{"compound": "α-ThSi2-type lanthanum disilicide", "method": "PBEsol", "remark": "without LO-TO splitting", "ω_max(Γ) [cm⁻¹]": 414}